Calculated properties

amorphous Si₃N₄, surface groups: 4.3 NH₂/nm² + 4.3 NH/nm², reaction N-H* + RuO4 → N-RuO3(OH)*, 1.16 nm² cell, gas at 10 Pa; transition-state theory on rev-vdW-DF2//r²SCAN+rVV10 (remark: this method missed its lab check on sticking probabilities; a lower path may exist; a spin crossing wasn't calculated; an electron probably moves on adsorption; its edge-sharing tetrahedra may be unusually reactive; its electronic state is in doubt; one patch of a glass that a learned potential made; the product can fall back, so it assumes a further step that takes 1 s; the slab has a lower form; with estimated vibrations); log10 of the net turnover frequency in s⁻¹ at 150 °C, neglecting competing reactions: -13.2; log10 of the net turnover frequency in s⁻¹ at 250 °C, neglecting competing reactions: -13.3; log10 of the net turnover frequency in s⁻¹ at 350 °C, neglecting competing reactions: -13.2; log10 of the net turnover frequency in s⁻¹ at 450 °C, neglecting competing reactions: -13.2
methylated a-SiO₂ (SiOCH model, 2.8 Si-CH₃/nm², 1.4 OH/nm²) after the reaction O-H* + MoOCl₄ → O-MoOCl₃* + HCl, reaction MoOCl3* + H2 → MoHOCl2* + HCl, 1.45 nm² cell, gas at 10 Pa; transition-state theory on ωB97M-V//r²SCAN+rVV10 (remark: not checked against measurements; one patch of a glass that a learned potential made; the reference surface relaxed to a lower form; the slab may have a lower form); log10 of the net turnover frequency in s⁻¹ at 150 °C, neglecting competing reactions: -12.4; log10 of the net turnover frequency in s⁻¹ at 250 °C, neglecting competing reactions: -9.6; log10 of the net turnover frequency in s⁻¹ at 350 °C, neglecting competing reactions: -7.6; log10 of the net turnover frequency in s⁻¹ at 450 °C, neglecting competing reactions: -6.2